amorphous InGaZnO4 of low density (5.53 g/cm³), Zn atom (bonded to 4 O; 3.90 Å from the defect) at an O vacancy (charge 0; the missing O was bonded to 2 In and 1 Ga; nearest metals Ga at 1.2 Å, In at 1.8 Å, In at 2.6 Å, Ga at 3.3 Å and Zn at 3.6 Å) / DFT (r2SCAN) (remark: such values missed their lab check; a learned potential made the glass) / ⁶⁷Zn NQCC (C_Q) 14.2 MHz / electric field gradient asymmetry parameter 0.80